First-principles data

DFT (LDA) run on trigonal AlB3Ga2N6 (space group P31m) finished: hole mass (harmonic mean over directions) = 0.796 m_e